First-principles data

A configurationally random alloy of Li₀.₅Ag₀.₅TaO₃ (R3c) was studied in r2SCAN, where its energy of formation equals -2.56 eV per atom.

A Ni_{Zn} center in Zn₂GeSiN₄ (I4̄) (2c site (0, 0.5, 0.25)) was studied in HSE06, where its transition level above valence band (+1/0) equals 0.55 eV, its transition level below conduction band (+1/0) equals 3.46 eV, its transition level above valence band (0/-1) equals 3.31 eV and its transition level below conduction band (0/-1) equals 0.70 eV.